| formula | symmetry | case | method | surface energy σ [J m-2] |
|---|---|---|---|---|
| Fe3Pt2Ni | C2/m | (100) surface, 12.8 Å film | EAM (force field) | 2.56 |